Computed values

tetragonal protactinium hafnium nitride (PaHfN<sub>2</sub>) in P4/mmm, No. 123 was studied in the RPA on formation and cohesion (on r²SCAN's orbitals), where its ΔE<sub>f</sub>^RPA equals -1.62 eV per atom.

Within the RPA on formation and cohesion (on r²SCAN's orbitals), cubic titanium tantalum nitride (Ti<sub>3</sub>TaN) in Pm-3m, No. 221 (remark: from hcp Ti) is found to have a ΔE<sub>f</sub>^RPA of -0.71 eV per atom.